Calculated properties

- monoclinic BiBaO3 (C2/m, #12), W(Bi) (site 2 of 2), 1 in every 6 substituted: PBEsol+U (remark: doubtful: a missing or small moment may come from starting with too little spin, or none) computed E_LUMO − E_HOMO 0.000 eV
- W2S2SeTe (P3m1), neutral S vacancy (site 2 of 4), 36-atom cell: DFT-HSE06 computed E_LUMO − E_HOMO 0.051 eV
- In5GaAs3Sb3 (Cm): r²SCAN-L computed E_LUMO − E_HOMO 0.000 eV
- Ga4BAs3Sb2 (R3m), neutral As vacancy (site 1 of 3), 40-atom cell: DFT-PBEsol (remark: doubtful: the moment doesn't fit the electron count, so bands are partly filled on this k-mesh) computed E_LUMO − E_HOMO 0.000 eV